Relaxed structures from a DFT study of interstitial O near the interface of amorphous ZrO2 on amorphous Al2O3

They can include metastable forms and reference structures, such as a clean host or a free molecule. Learned potentials proposed many of the starting structures, and made any amorphous part.

A periodic cell (Al52O159Zr40, charge +1, net moment 1 μB), relaxed in r2SCAN:
251
Lattice="11 0 0 0 11 0 0 0 23.5601" pbc="T T T"
O 0.709 4.514 0.111
Zr 0.024 6.547 0.181
Zr 1.105 9.471 0.332
Zr 4.609 2.246 0.426
O 2.307 0.146 0.516
O 9.599 3.089 0.504
O 3.834 5.364 0.496
O 6.987 7.183 0.536
Zr 8.101 1.793 0.801
O 9.93 8.202 1.01
Zr 7.955 8.861 1.027
Zr 4.422 9.996 1.024
O 1.405 7.616 1.442
O 4.327 7.734 1.427
O 8.516 10.913 1.386
O 0.831 1.925 1.634
O 7.442 4.936 1.602
O 6.238 9.773 1.755
Zr 5.391 5.744 1.906
O 4.321 1.03 1.987
O 4.988 3.632 2.033
Zr 10.971 3.784 2.144
O 10.191 5.784 2.107
O 0.601 9.925 2.287
O 6.949 1.618 2.587
Zr 2.012 0.581 2.748
O 3.201 9.816 2.653
O 1.634 4.296 2.997
Zr 10.635 8.116 2.961
O 8.47 8.938 3.101
Zr 2.959 7.864 3.225
Zr 8.319 5.332 3.408
O 3.938 6.087 3.37
O 6.668 6.676 3.387
Zr 7.394 10.754 3.367
Zr 5.161 2.329 3.601
O 9.501 3.562 3.6
O 1.216 7.035 3.961
O 3.262 1.563 4.103
O 6.953 3.912 4.226
O 9.004 0.667 4.251
O 9.428 6.967 4.367
O 0.955 0.718 4.481
O 6.088 9.594 4.463
Zr 2.673 4.888 4.553
O 4.404 3.846 4.732
Zr 7.481 7.936 4.9
O 10.963 9.02 4.858
Zr 8.33 2.466 5.025
O 3.449 8.379 5.103
O 6.438 1.468 5.181
Zr 10.387 10.811 5.544
O 1.724 3.349 5.598
O 7.549 5.948 5.718
O 8.544 9.533 5.758
Zr 0.114 7.149 5.853
Zr 2.324 1.391 5.975
Zr 5.833 4.738 5.986
O 1.682 5.837 6.122
Zr 4.769 9.45 6.118
O 4.156 0.424 6.295
O 10.027 1.971 6.279
O 10.192 5.345 6.414
O 4.227 5.923 6.434
O 6.433 8.312 6.635
O 7.684 3.437 6.738
O 1.309 10.853 6.824
O 4.851 3.253 7.214
Zr 0.722 4.121 7.198
O 1.274 8.118 7.293
Zr 5.771 1.413 7.415
O 7.796 0.798 7.634
Zr 8.455 5.161 7.566
Zr 2.933 6.889 7.638
Zr 7.798 9.636 7.647
O 9.949 10.488 7.604
O 8.585 7.484 7.848
O 10.058 7.676 7.825
O 1.608 2.349 7.915
O 5.835 10.362 7.946
O 6.405 5.295 8.014
O 3.821 8.717 7.958
Zr 9.569 1.58 8.259
O 10.006 3.71 8.415
Zr 0.733 9.786 8.434
O 1.575 5.435 8.512
O 3.998 0.981 8.902
Zr 5.071 4.202 9.041
O 6.175 2.429 9.241
O 0.06 0.735 9.539
O 4.041 6.133 9.466
Zr 4.343 10.01 9.519
O 8.644 5.568 9.595
O 8.533 9.465 9.613
Zr 2.258 1.725 9.767
O 3.202 3.667 9.805
O 2.212 10.386 9.822
Zr 9.44 7.462 9.972
O 8.969 2.159 10.142
O 2.025 7.501 10.085
O 5.933 8.488 10.135
O 0.129 8.668 10.159
Zr 2.083 5.331 10.466
O 0.822 3.71 10.639
Zr 9.634 4.045 10.634
O 5.803 10.933 10.761
Zr 5.644 1.89 11.125
O 5.603 4.103 11.086
O 10.682 6.065 11.1
Zr 4.751 7.188 11.094
Zr 7.346 9.689 11.243
O 3.714 8.923 11.346
Zr 10.213 0.87 11.47
O 3.724 1.631 11.45
Zr 1.594 8.999 11.636
O 8.51 7.9 11.671
O 1.318 1.443 11.772
O 8.221 0.413 11.978
O 3.222 6.088 12.099
O 8.309 4.441 12.178
O 6.309 6.526 12.244
O 10.22 2.736 12.302
Al 6.594 4.763 12.327
O 10.974 10.13 12.322
Al 0.927 3.181 12.374
Al 2.775 1.249 12.919
Al 10.812 6.293 12.874
O 6.487 2.186 12.954
O 1.148 7.497 13.032
O 0.765 4.816 13.187
Al 7.626 7.375 13.183
O 6.977 9.116 13.2
O 2.163 10.475 13.385
O 2.276 2.928 13.543
Al 8.139 1.39 13.55
O 9.162 6.325 13.707
O 4.286 0.66 13.814
Al 2.774 6.639 13.783
O 9.832 0.756 13.887
O 6.67 4.633 14.089
O 3.589 8.225 14.13
Al 0.342 10.704 14.077
Al 8.459 4.58 14.19
Al 5.638 1.576 14.411
Al 3.625 10.04 14.443
O 8.677 2.847 14.496
O 4.418 5.886 14.587
O 7.04 0.512 14.73
Al 1.567 4.117 14.837
O 6.811 7.318 14.922
Al 6.876 9.744 14.859
O 0.896 1.224 15.054
Al 10.259 2.146 15.099
O 1.993 5.862 15.242
Al 4.942 7.553 15.167
Al 5.415 4.643 15.31
O 5.209 9.512 15.448
O 10.852 9.663 15.409
O 10.859 3.874 15.466
O 5.218 2.841 15.577
O 8.252 9.204 15.826
O 8.457 5.233 15.983
O 3.087 10.823 15.952
Al 8.227 7.337 16.104
Al 2.206 1.36 16.224
O 2.401 3.213 16.17
O 9.998 7.105 16.392
O 9.691 1.247 16.519
Al 9.349 10.446 16.545
Al 10.263 5.212 16.618
Al 0.076 8.475 16.697
O 4.327 7.345 16.822
Al 2.287 6.276 16.99
O 5.857 4.914 17.058
Al 4.346 10.324 17.191
Al 5.511 2.42 17.344
O 1.646 7.941 17.345
O 5.314 0.742 17.48
O 7.256 2.87 17.535
Al 7.646 4.681 17.508
O 0.733 5.532 17.546
Al 8.533 1.686 17.743
O 7.364 7.168 17.669
O 8.028 0.009 17.781
O 10.352 9.705 17.824
O 2.466 1.558 17.933
Al 2.521 3.404 17.965
Al 5.615 7.624 17.98
O 9.586 4.387 18.11
O 3.188 5.19 18.08
O 5.531 9.346 18.186
O 2.972 10.089 18.396
O 4.391 3.168 18.576
Al 4.894 4.983 18.628
Al 2.13 8.675 18.886
Al 6.878 10.27 18.854
O 1.145 3.564 19.131
Al 0.134 5.072 19.224
O 9.139 2.064 19.324
O 7.61 5.133 19.253
O 5.308 6.59 19.341
Al 2.653 0.526 19.445
Al 8.024 6.981 19.436
Al 10.673 10.384 19.431
O 9.754 6.863 19.645
O 0.829 0.646 19.734
O 7.671 8.876 19.651
Al 8.8 3.844 19.773
O 0.678 8.999 19.855
O 1.109 6.237 20.221
O 3.038 7.923 20.17
O 6.676 0.437 20.252
Al 0.951 2.322 20.377
O 5.317 4.433 20.432
O 2.709 2.018 20.471
Al 3.942 3.225 20.581
Al 0.003 7.565 20.618
O 9.424 10.785 20.581
Al 8.243 1.279 20.701
O 10.236 4.248 20.736
O 3.714 10.657 20.76
O 7.808 3.034 21.034
Al 2.684 6.316 21.018
Al 5.758 6.072 21.126
O 7.274 6.991 21.142
Al 7.226 8.726 21.346
Al 5.254 0.305 21.432
O 2.957 4.541 21.356
Al 3.949 8.915 21.352
O 5.032 2.228 21.591
O 5.643 9.384 21.661
Al 6.354 3.456 21.829
O 4.371 6.948 21.895
O 0.405 2.406 22.086
O 0.082 8.077 22.325
Al 9.468 10.624 22.335
O 8.408 1.012 22.482
Al 10.318 3.859 22.539
O 6.41 5.067 22.541
O 8.342 9.284 22.585
O 2.01 6.398 22.736
O 9.389 5.505 22.945
O 3.133 8.893 23.04
Al 2.486 4.549 23.128
O 0.015 10.952 23.063
O 5.087 0.353 23.218
O 2.733 2.775 23.437
Al 1.242 1.531 23.461
O 6.547 2.717 23.503
Al 7.728 5.676 23.532
Al 3.506 7.088 23.517

A periodic cell (Al52O159Zr40), relaxed in r2SCAN:
251
Lattice="11 0 0 0 11 0 0 0 23.5601" pbc="T T T"
O 0.738 4.482 0.101
Zr 0.043 6.503 0.216
Zr 1.179 9.46 0.269
Zr 4.654 2.211 0.397
O 2.393 0.12 0.498
O 9.618 3.05 0.501
O 3.877 5.36 0.519
O 6.944 7.179 0.512
Zr 8.136 1.73 0.795
O 8.794 10.813 0.951
O 9.837 8.04 1.067
Zr 7.947 8.864 1.06
Zr 4.481 9.988 1.064
O 1.382 7.64 1.439
O 4.364 7.739 1.453
O 0.883 1.879 1.597
O 7.459 4.946 1.558
O 6.314 9.858 1.84
Zr 5.455 5.756 1.905
O 4.352 1.003 1.972
O 5.036 3.592 2.001
Zr 0.006 3.719 2.124
O 10.223 5.649 2.07
O 0.621 9.95 2.235
O 7.015 1.462 2.548
Zr 2.075 0.578 2.729
O 3.239 9.796 2.696
Zr 10.685 8.197 2.927
O 1.68 4.242 2.989
O 8.504 9.012 3.124
Zr 8.372 5.301 3.348
Zr 3.023 7.855 3.301
O 3.994 6.074 3.396
O 6.74 6.681 3.377
Zr 5.242 2.293 3.545
O 9.53 3.519 3.555
Zr 7.352 10.681 3.648
O 1.235 7.063 3.918
O 9.116 0.684 4.094
O 3.337 1.526 4.1
O 6.959 3.812 4.144
O 9.47 6.924 4.248
O 1.014 0.704 4.454
Zr 2.736 4.808 4.527
O 6.027 9.375 4.509
O 4.467 3.798 4.703
Zr 8.385 2.424 4.938
O 10.903 8.991 4.881
Zr 7.604 7.867 4.975
O 6.541 1.282 5.078
O 3.433 8.284 5.221
Zr 10.403 10.837 5.495
O 1.843 3.291 5.618
O 7.599 5.816 5.59
O 8.392 9.78 5.647
Zr 0.13 7.059 5.76
Zr 2.391 1.312 5.968
Zr 5.891 4.663 5.956
O 1.774 5.816 6.081
O 10.022 1.91 6.225
O 10.328 5.124 6.207
Zr 4.825 9.349 6.21
O 4.21 0.328 6.277
O 4.307 5.859 6.529
O 7.741 3.377 6.653
O 6.58 8.254 6.732
O 1.347 10.774 6.769
O 9.195 7.229 6.884
O 4.896 3.2 7.178
Zr 0.821 4.09 7.192
Zr 8.579 5.114 7.427
O 1.036 7.986 7.373
Zr 5.743 1.369 7.501
Zr 2.931 6.857 7.626
O 9.951 10.531 7.554
O 7.768 0.836 7.71
Zr 7.836 9.73 7.675
O 1.568 2.266 7.895
O 6.544 5.203 7.96
O 9.153 8.073 8.041
O 3.746 8.698 7.993
O 5.819 10.307 7.983
Zr 9.582 1.609 8.238
O 10.059 3.714 8.361
Zr 0.71 9.789 8.417
O 1.595 5.45 8.512
O 3.962 0.976 8.857
Zr 5.117 4.232 8.997
O 6.141 2.413 9.262
O 8.798 5.701 9.398
O 4.127 6.064 9.438
O 0.015 0.739 9.533
Zr 4.288 10.041 9.559
O 3.228 3.613 9.731
O 8.462 9.606 9.698
Zr 2.22 1.728 9.772
O 2.171 10.399 9.796
O 8.946 2.224 10.091
Zr 9.457 7.53 10.114
O 0.102 8.701 10.091
O 5.799 8.523 10.191
O 2.312 7.398 10.347
Zr 2.194 5.32 10.474
Zr 9.611 4.101 10.6
O 5.756 0.004 10.725
O 0.819 3.776 10.653
O 5.582 4.1 11.064
Zr 4.482 7.297 11.107
Zr 5.58 1.947 11.162
O 10.589 6.117 11.192
Zr 7.23 9.723 11.266
Zr 10.142 0.862 11.457
O 3.66 1.609 11.455
O 3.678 9.148 11.481
Zr 1.565 8.964 11.607
O 8.387 7.925 11.703
O 1.25 1.453 11.765
O 8.15 0.46 11.983
O 8.232 4.525 12.083
O 10.152 2.763 12.242
O 3.253 5.895 12.222
O 6.148 6.6 12.249
Al 6.514 4.868 12.288
O 10.909 10.114 12.312
Al 0.861 3.199 12.373
Al 2.7 1.236 12.925
Al 10.78 6.298 12.949
O 6.42 2.182 12.988
O 1.145 7.472 13.071
Al 7.493 7.401 13.196
O 6.908 9.157 13.244
O 0.657 4.787 13.261
O 2.088 10.473 13.401
O 2.208 2.917 13.542
Al 8.087 1.41 13.553
O 9.091 6.346 13.731
O 4.213 0.664 13.847
Al 2.757 6.59 13.825
O 9.796 0.779 13.864
O 6.628 4.664 14.05
O 3.559 8.201 14.14
Al 0.285 10.691 14.068
Al 8.406 4.612 14.168
Al 5.579 1.563 14.441
Al 3.556 10.023 14.436
O 8.656 2.883 14.459
O 4.379 5.887 14.674
O 7.007 0.531 14.76
Al 1.52 4.082 14.859
O 6.758 7.314 14.945
Al 6.834 9.768 14.899
O 0.847 1.208 15.068
Al 10.219 2.144 15.1
Al 4.901 7.557 15.201
Al 5.406 4.648 15.314
O 1.947 5.827 15.274
O 10.797 9.663 15.43
O 10.834 3.837 15.532
O 5.162 9.515 15.471
O 5.202 2.863 15.576
O 8.212 9.194 15.846
O 8.422 5.226 15.985
O 3.008 10.759 15.965
Al 8.201 7.319 16.094
Al 2.162 1.316 16.237
O 2.379 3.173 16.177
O 9.975 7.096 16.404
O 9.625 1.229 16.493
Al 10.235 5.192 16.637
Al 9.325 10.427 16.564
Al 0.043 8.474 16.724
O 4.302 7.375 16.862
Al 2.238 6.255 17.011
O 5.841 4.906 17.068
Al 4.322 10.287 17.172
Al 5.48 2.413 17.332
O 5.247 0.743 17.376
O 1.614 7.928 17.361
Al 7.623 4.665 17.513
O 7.228 2.851 17.554
O 0.69 5.532 17.585
Al 8.503 1.663 17.744
O 7.354 7.152 17.673
O 7.999 10.989 17.791
O 2.424 1.525 17.946
O 10.329 9.706 17.864
Al 2.501 3.369 17.97
Al 5.61 7.619 17.998
O 9.552 4.35 18.105
O 3.16 5.171 18.079
O 5.535 9.346 18.201
O 2.973 10.059 18.418
O 4.362 3.146 18.569
Al 4.864 4.967 18.625
Al 2.11 8.656 18.902
Al 6.902 10.212 18.881
O 1.13 3.551 19.141
O 9.174 2.009 19.305
Al 0.114 5.065 19.261
O 7.604 5.119 19.254
O 5.293 6.57 19.345
Al 8.039 6.942 19.432
Al 2.64 0.496 19.456
Al 10.636 10.357 19.512
O 7.708 8.829 19.648
Al 8.789 3.801 19.748
O 9.77 6.81 19.664
O 0.822 0.608 19.762
O 0.661 8.963 19.88
O 6.676 0.405 20.231
O 3.025 7.899 20.185
O 1.1 6.202 20.281
Al 0.938 2.294 20.373
O 5.304 4.403 20.414
O 2.703 1.997 20.471
Al 3.936 3.201 20.589
Al 8.266 1.226 20.678
O 10.211 4.203 20.735
Al 10.996 7.54 20.663
O 9.421 10.746 20.701
O 3.712 10.637 20.779
O 7.757 2.986 20.937
Al 2.689 6.297 21.046
Al 5.764 6.036 21.107
O 7.284 6.948 21.136
Al 7.252 8.682 21.345
Al 3.969 8.887 21.344
Al 5.274 0.265 21.423
O 2.969 4.524 21.374
O 5.029 2.199 21.602
O 5.663 9.351 21.609
Al 6.37 3.415 21.818
O 4.391 6.924 21.892
O 0.431 2.4 22.085
O 8.37 1.08 22.437
O 0.109 8.053 22.372
Al 10.333 3.833 22.54
O 6.424 5.032 22.512
O 8.338 9.201 22.587
Al 9.391 10.65 22.571
O 2.049 6.384 22.775
O 9.405 5.482 22.93
O 3.187 8.871 23.046
O 0.105 10.937 23
Al 2.521 4.533 23.147
O 5.155 0.3 23.217
Al 1.283 1.487 23.425
O 2.777 2.757 23.434
O 6.585 2.697 23.496
Al 7.733 5.697 23.482
Al 3.558 7.075 23.528

A periodic cell (Al52O159Zr40, charge -1, net moment 1 μB), relaxed in r2SCAN:
251
Lattice="11 0 0 0 11 0 0 0 23.5601" pbc="T T T"
O 0.715 4.496 0.143
Al 3.296 7.135 0.096
Zr 0.036 6.544 0.187
Zr 4.638 2.23 0.405
Zr 1.125 9.464 0.355
O 9.599 3.09 0.507
O 7.099 7.251 0.507
O 2.344 0.137 0.583
O 3.747 5.407 0.557
Zr 8.132 1.771 0.821
O 8.848 10.882 0.972
O 10.101 8.264 1.062
Zr 8.041 8.931 1.066
Zr 4.515 9.982 1.075
O 1.697 7.55 1.279
O 4.41 7.776 1.424
O 0.862 1.928 1.65
O 7.428 4.978 1.592
O 6.383 9.904 1.785
Zr 5.367 5.791 1.886
O 4.371 1.047 1.987
O 5.008 3.64 1.993
O 10.225 5.825 2.104
Zr 0.014 3.792 2.153
O 0.774 9.815 2.383
O 7.009 1.512 2.575
O 3.354 9.854 2.739
Zr 2.092 0.584 2.761
O 1.624 4.319 3.075
Zr 10.64 8.084 3.063
O 8.511 9.014 3.118
Zr 2.974 7.913 3.27
Zr 8.296 5.321 3.402
O 3.941 6.125 3.378
O 6.665 6.719 3.357
O 9.48 3.566 3.526
Zr 5.211 2.358 3.559
Zr 7.36 10.736 3.662
O 1.233 7.089 3.917
O 9.111 0.758 4.139
O 3.32 1.565 4.112
O 6.921 3.852 4.181
O 9.375 6.95 4.33
O 0.992 0.743 4.465
O 5.963 9.477 4.46
Zr 2.667 4.972 4.63
O 4.393 3.857 4.689
Zr 7.479 7.894 4.919
Zr 8.387 2.502 5.008
O 10.813 8.969 4.983
O 6.532 1.353 5.123
O 3.387 8.335 5.208
Zr 10.401 10.857 5.508
O 1.787 3.39 5.649
O 7.493 5.887 5.599
O 8.303 9.835 5.567
Zr 2.355 1.423 5.979
Zr 5.822 4.697 5.965
O 10.114 5.047 6.091
Zr 10.835 7.117 6.067
O 1.542 5.895 6.156
Zr 4.74 9.428 6.171
O 4.162 0.417 6.308
O 10.023 1.937 6.286
O 4.125 5.861 6.405
O 6.437 8.275 6.647
O 7.7 3.434 6.708
O 1.29 10.912 6.789
O 8.903 7.578 7.054
O 4.87 3.234 7.204
Zr 0.684 4.158 7.198
O 1.162 8.153 7.349
Zr 5.776 1.4 7.473
Zr 8.529 5.276 7.5
Zr 2.865 6.902 7.617
Zr 7.813 9.633 7.564
O 9.919 10.403 7.552
O 7.79 0.776 7.718
O 1.57 2.361 7.931
O 6.429 5.316 7.914
O 5.831 10.327 7.935
O 3.772 8.725 8.005
O 10.322 6.517 8.144
Zr 9.546 1.605 8.267
O 9.979 3.747 8.421
Zr 0.757 9.847 8.432
O 1.7 5.383 8.514
O 4.028 1.01 8.903
Zr 5.148 4.247 9.027
O 6.207 2.437 9.232
O 10.989 0.723 9.519
O 4.146 6.07 9.459
O 8.399 9.179 9.481
O 8.459 5.57 9.624
Zr 4.33 10.046 9.559
Zr 2.263 1.781 9.773
O 3.282 3.612 9.812
O 2.204 10.434 9.808
Zr 9.5 7.382 9.981
O 8.936 2.176 10.141
O 0.069 8.718 10.052
O 5.802 8.506 10.195
O 2.283 7.385 10.323
Zr 2.187 5.309 10.479
O 0.839 3.735 10.64
Zr 9.562 4.075 10.619
O 5.877 10.967 10.681
Zr 5.615 1.902 11.109
O 5.624 4.061 11.081
Zr 4.495 7.277 11.107
O 10.611 6.044 11.152
Zr 7.319 9.604 11.195
Zr 10.2 0.859 11.467
O 3.711 1.559 11.469
O 3.677 9.131 11.461
Zr 1.563 8.95 11.568
O 8.496 7.865 11.682
O 1.294 1.446 11.754
O 8.239 0.329 11.948
O 8.255 4.465 12.187
O 3.273 5.902 12.223
O 6.188 6.577 12.234
O 10.182 2.741 12.274
Al 6.536 4.846 12.299
O 10.949 10.105 12.312
Al 0.888 3.188 12.365
Al 2.734 1.216 12.925
O 6.471 2.101 12.942
Al 10.783 6.278 12.917
O 1.143 7.457 13.04
O 0.697 4.784 13.24
Al 7.559 7.365 13.157
O 6.94 9.114 13.179
O 2.111 10.468 13.412
Al 8.115 1.338 13.524
O 2.225 2.897 13.547
O 9.12 6.317 13.737
Al 2.753 6.587 13.814
O 4.239 0.645 13.855
O 9.82 0.745 13.871
O 6.622 4.629 14.063
O 3.562 8.187 14.141
Al 0.317 10.668 14.075
Al 8.411 4.556 14.154
Al 5.622 1.534 14.416
Al 3.576 10.011 14.438
O 8.645 2.822 14.472
O 7.03 0.472 14.733
O 4.387 5.872 14.677
Al 1.53 4.074 14.85
O 6.778 7.322 14.922
Al 6.852 9.704 14.851
O 0.857 1.193 15.084
Al 10.223 2.119 15.097
Al 4.911 7.54 15.193
Al 5.401 4.621 15.315
O 1.955 5.822 15.266
O 10.817 9.643 15.434
O 10.832 3.826 15.503
O 5.182 9.492 15.452
O 5.218 2.828 15.565
O 8.229 9.179 15.832
O 8.426 5.206 15.98
O 3.033 10.758 15.966
Al 8.204 7.309 16.093
Al 2.181 1.313 16.238
O 2.388 3.173 16.178
O 9.974 7.082 16.416
O 9.639 1.216 16.506
Al 10.238 5.18 16.622
Al 9.324 10.417 16.564
Al 0.043 8.46 16.733
O 4.304 7.366 16.857
Al 2.255 6.247 17.005
O 5.842 4.888 17.068
Al 4.331 10.289 17.18
Al 5.489 2.407 17.332
O 5.261 0.737 17.406
O 1.616 7.914 17.364
O 7.235 2.841 17.539
Al 7.628 4.648 17.502
O 0.709 5.498 17.553
Al 8.506 1.654 17.748
O 7.342 7.162 17.671
O 8.003 10.979 17.799
O 2.454 1.527 17.947
O 10.327 9.7 17.865
Al 2.513 3.37 17.973
Al 5.601 7.621 18.004
O 9.57 4.351 18.107
O 3.179 5.163 18.079
O 5.535 9.346 18.203
O 2.97 10.059 18.409
O 4.388 3.148 18.591
Al 4.887 4.97 18.643
Al 2.116 8.654 18.901
Al 6.897 10.216 18.894
O 1.14 3.536 19.145
Al 0.128 5.047 19.233
O 7.601 5.117 19.232
O 9.145 2.034 19.313
O 5.287 6.579 19.359
Al 8.013 6.944 19.441
Al 2.654 0.491 19.46
Al 10.641 10.367 19.51
O 9.746 6.822 19.657
O 7.691 8.834 19.676
O 0.831 0.617 19.758
Al 8.793 3.823 19.758
O 0.663 8.972 19.868
O 6.671 0.415 20.243
O 1.12 6.222 20.189
O 3.037 7.91 20.177
Al 0.961 2.293 20.394
O 5.316 4.429 20.449
O 2.72 1.991 20.477
Al 3.952 3.201 20.589
Al 0 7.534 20.627
Al 8.249 1.256 20.693
O 10.221 4.228 20.74
O 9.431 10.791 20.694
O 3.724 10.627 20.771
O 7.767 3.033 20.973
Al 2.69 6.301 21.021
O 7.256 6.945 21.148
Al 5.707 6.075 21.172
Al 5.267 0.266 21.434
O 2.967 4.515 21.355
Al 7.253 8.682 21.383
Al 3.956 8.869 21.389
O 5.044 2.212 21.605
O 5.66 9.352 21.656
Al 6.364 3.453 21.844
O 4.319 6.945 21.943
O 0.432 2.42 22.1
O 0.078 8.042 22.328
O 8.356 1.102 22.449
Al 10.326 3.849 22.552
O 6.378 5.068 22.584
O 8.375 9.245 22.581
Al 9.411 10.7 22.555
O 1.954 6.339 22.677
O 9.403 5.5 22.944
O 3.118 8.92 23.049
O 0.11 10.967 23.021
Al 2.483 4.539 23.126
O 5.109 0.324 23.219
O 2.756 2.765 23.437
Al 1.261 1.506 23.475
O 6.573 2.717 23.512
Al 7.736 5.706 23.521
